compound & space group & case & functional & remark & result & observed \\
\hline
In4GeS3(100) surface & #59 & 8.3 Å thick film & HSE06 hybrid DFT & doubtful: this k-mesh is coarse for a metal & work function Φ 3.90 eV & - \\
La3Ru2Cu4 & C2/m & (010) surface, 8.4 Å film & HSE06 hybrid DFT & - & near-Fermi-level density of states (DOS, window half-width ≈ 0.2 eV) 0.304 states/eV per atom & - \\
Mn2PtPd & Pmmm & - & MS1 & not the ground state; doubtful: it includes the strain energy of another functional's geometry & formation energy per atom -0.53 eV/atom & - \\
Y4SnSiS2 & #119 & - & r²SCAN+D3(BJ) & - & mean atomic volume 24.3 A^3/atom & - \\
Ba2MgAu6Al & - & thin film exposing the (11-20) face, slab thickness of about 10 Å, indexed in the ordered cell, Au atoms nearest the surface replaced with Ag & DFT (PBEsol) & - & mean NN distance 2.709 angstrom; out-of-plane distance between the outermost atoms 9.543 angstrom; nearest-neighbour separation between a substitutional atom and the host film 2.737 angstrom & - \\
TlSbTeO6 & P312 & - & r2SCAN meta-GGA & - & lattice parameter along the a axis 5.261 angstrom; c 6.278 angstrom; mass per unit volume 6.066 g cm⁻³; mean NN distance 2.053 angstrom; closest atom–atom distance 1.944 angstrom & - \\
hexagonal GeSb4Te7 & #164 & manganese incorporated on the germanium sublattice, on 1 of 4 sublattice sites & MACE-MPA-0 (machine-learned potential) & doubtful: it includes the strain energy of another functional's geometry & energy of substitution 0.03 eV & - \\
Ru5Sn7 & I4mm & In substituting for Sn (site 3 of 3), 1 in 21 & HSE06 hybrid DFT & - & near-Fermi-level density of states (DOS, window half-width ≈ 0.4 eV) 0.517 states/eV per atom & - \\
LaZnGa3(001) surface & #11 & 5.7 Å thick film & HSE06 hybrid DFT & - & near-Fermi-level density of states (DOS, window half-width ≈ 0.2 eV) 0.259 states/eV per atom & - \\
CaFeGe2O6 & #15 & - & MACE-MPA-0 (machine-learned potential) & - & incompressibility 94 GPa & - \\
ScAl2CNO & #166 & arsenic incorporated on the oxygen sublattice, on 1 of 8 sublattice sites & DFT-LDA & doubtful: it includes the strain energy of another functional's geometry & energy of substitution 8.54 eV & - \\
inverse trirutile Cr2WO6(100) surface & - & 4.6 Å thick film & HSE06 hybrid DFT & not the ground state & IP 6.98 eV & - \\
LaRu2B2 & #70 & - & DFT (PBEsol) & - & mean atomic volume 14.8 A^3/atom & - \\
La2ZnIn(110) surface & #123 & 10.6 Å thick film & r²SCAN+SOC & doubtful: the cells may differ in a second way, such as a distortion that only some of them made, so their differences needn't come from the stated change & surface energy σ 0.81 J/m^2 & - \\
Ta2MoCo(110) surface & #123 & 8.9 Å thick film & r2SCAN meta-GGA & - & mean NN distance 2.589 angstrom; height difference between the highest and lowest nuclei in the film 6.696 angstrom; closest atom–atom distance 2.449 angstrom & - \\
CdZn2S3(11-20) surface & #160 & 7.8 Å thick film & HSE06 hybrid DFT & - & conduction band minimum below the vacuum level 3.50 eV & - \\
ScBr3 & #148 & 2D sheet, number of layers: 1 & HSE12 & - & computed lowest direct bandgap 4.884 eV & bulk ScBr3 (R-3): optical gap = 3.5 eV (p to d band edge, approximate, optical absorption) \\
Ti4NbN4 & I4/m & - & r2SCAN meta-GGA & - & formation energy per atom -1.72 eV/atom & - \\
CaCuO2 & P4/mmm & Ni substituting for Cu, 1 in 8 & r2SCAN meta-GGA & doubtful: the cells may be in different spin or electronic states, so their differences needn't come from the stated change & near-Fermi-level density of states (DOS, window half-width ≈ 0.4 eV) 0.166 states/eV per atom & - \\
Eu2Zn4SiGe3 & #38 & - & BLYP+U+SOC & doubtful: it includes the strain energy of another functional's geometry & formation energy referenced to the I4/mmm phases of EuZn2Si2 and EuZn2Ge2 1.765 meV per atom & - \\
MgLaCuZn & #216 & neutral antisite zinc on the magnesium sublattice, supercell size: 32 atoms, reference: pure elements & DFT (PBEsol) & - & ΔE_f 0.30 eV & - \\
AuTlS2 & #127 & - & HSE06 hybrid DFT & - & computed energy gap 0.77 eV & - \\
YTaO4(100) surface & #31 & 8.9 Å thick film & HSE06 hybrid DFT & - & mean NN distance 1.938 angstrom; height difference between the highest and lowest nuclei in the film 8.561 angstrom; closest atom–atom distance 1.789 angstrom & - \\
Nb17ReN18 & #160 & - & r2SCAN meta-GGA & - & lattice parameter along the a axis 8.877 angstrom; c 16.80 angstrom & - \\